Calculated properties

1. clean Ru(0001), reaction HfCp(NMe2)3 → C11H22HfN3* + H* (by C-H scission; HfCp(NMe2)3 = (cyclopentadienyl)tris(dimethylamido)hafnium) at a full inhibitor layer of pivalic acid (bound by tBuCOOH → C5H9O2* + ½ H2; 3.8 per nm²), 1.57 nm² cell, gas at 10 Pa: transition-state theory on r2SCAN+rVV10 (remark: not checked against measurements; a product has no bond to the surface, and might desorb; with estimated vibrations) decadic logarithm of the reverse reaction rate constant, k in s⁻¹, at 250 °C 0.8